{"compound": "rhombohedral ordered ZnS0.4Te0.6", "space_group": "R3m, #160", "method": "DFT-HSE06", "theoretical band gap [eV]": 1.28}
{"compound": "trigonal Li2AgIrCl6", "space_group": "P-3m1, #164", "method": "DFT-HSE06", "theoretical band gap [eV]": 3.47}